Calculated properties

tetragonal (P42/nmc) Hf0.5Zr0.5O2 doped with Sr on 3.12% of the cation sites, with compensating vacancies on 1.56% and uncompensated vacancies on 3.12% of the O sites, 0 GPa, Zr16Hf15SrO61 quasirandom supercell, single configuration; r2SCAN+rVV10 (remark: not checked against measurements; the tetragonal cell is distorted, and is tetragonal only on average); bulk modulus K (VRH): 201 GPa; Hill average of the shear modulus, μ_H: 77 GPa